* NpRh2Ge2 (I4/mmm): SevenNet-l3i5 (machine-learned potential) cell volume per atom 17.9 Å³/atom
* Cs2TaI6 (P-3m1): MS-PBEl (remark: doubtful: it relaxed to a cell whose proportions differ from the given one's by over 8%) E_form -0.96 eV per atom
* Zr4NbC3N2 (R-3m): DFT-r2SCAN cell volume per atom 12.3 Å³/atom
* SnSiO4 (P321): DFT-r2SCAN effective mass of electrons 0.69 m_0
* K2CaSnSe4 (P2/m): WC (remark: doubtful: it includes the strain energy of another functional's geometry) E_form -1.11 eV per atom
* In3PAsSb (Pm): DFT-r2SCAN reflectance R at λ = 589 nm 38.79 %, real part of the complex refractive index at 589 nm 4.002, real part of the complex refractive index at 193 nm 1.048, imaginary part of the refractive index at 193 nm 2.329
* In5GaN3As3 (P3m1): MACE-MPA-0 (machine-learned potential) (remark: without LO-TO splitting) ω_max(Γ) 335 cm^-1
* Ti5Cu6Al (Immm): DFT-PBEsol polycrystalline longitudinal elastic wave velocity v_l 5.601 km/s, transverse wave speed c_T in a polycrystalline solid 2.657 km/s, θ_D^el 371.4 K
* SrMg2Hg6 (Immm), (001) plane strained biaxially by +1.2%: optB88-vdW theoretical energy band gap 0.00 eV
* LiScZr2O6 (R3): DFT-HSE06 theoretical direct band gap 6.140 eV
* Hf2Zr2S7Se (P3m1), +1% uniaxial strain along [0001]: HSE06+D3 cell volume per atom 23.6 Å³/atom
* In6PAs5 (R3): PET-MAD-S 1.6 (machine-learned potential) cell volume per atom 27.9 Å³/atom
* MnSe (P6_3/mmc), two-up, two-down spin sequence: DFT-HSE06 (remark: doubtful: the result may owe much to the strain of another method's geometry) E − E(FM start) -166.8 meV per Mn atom
* LuHBrI (P-3m1): r2SCAN+D3(BJ) hole effective mass (harmonic mean over directions) 0.953 m_0, VRH shear modulus G 17.58 GPa, modulus of elasticity (Hill average) 43.86 GPa, second-order elastic constant C11 99.42 GPa, second-order elastic constant C12 26.14 GPa
* Cr2ZrS4 (C2/m), ferromagnetic (001) sheets with alternating magnetization: vdW-DF2 (remark: doubtful: it includes the strain energy of another functional's geometry) energy referenced to the state obtained from a ferromagnetic (FM) initial guess 37.09 meV per Cr atom
* Mg2In3 (R-3m), -4.5% biaxial strain in the (11-20) plane, other dimensions held: SevenNet-0 (machine-learned potential) strain-induced change in total energy 29.69 meV per atom, half-trace of the in-plane stress tensor (compression negative) -4.848 GPa
* RuFe2AlC (P4/mmm): DFT-PBEsol cell volume per atom 11.1 Å³/atom
* Rb2K2AgAuP2 (Pm), -0.75% biaxial strain in the (010) plane: MACE-MPA-0 (machine-learned potential) strain-induced change in total energy 0.403 meV per atom, half-trace of the in-plane stress tensor (compression negative) -0.287 GPa
* FeGeOS (P4/nmm): rev-vdW-DF2 reflectance R at λ = 589 nm 15.42 %, real part of the complex refractive index at 589 nm 1.601, imaginary part of the refractive index at 589 nm 0.898, real part of the complex refractive index at 193 nm 1.869, imaginary part of the refractive index at 193 nm 0.974
* Co2PtAl3 (Cmmm): DFT-r2SCAN electronic density of states near the Fermi level (within about 0.2 eV) 0.358 states/eV per atom
* NaS (Cmce): SevenNet-0 (machine-learned potential) (remark: doubtful: it relaxed to a cell whose proportions differ from the given one's by over 8%) bulk elastic modulus 19 GPa
* MgCdHg2Se4 (Pmm2): PBEsol+D3(BJ) (remark: doubtful: it includes the strain energy of another functional's geometry) E_form -0.45 eV per atom
* Cr4CoNiB4 (Pmmm), (100) plane strained biaxially by +1%: DFT-PBEsol cell volume per atom 8.7 Å³/atom
* CO2 (P4_2/mnm), under 1.5 GPa pressure: HSE06+D3 theoretical direct band gap 8.976 eV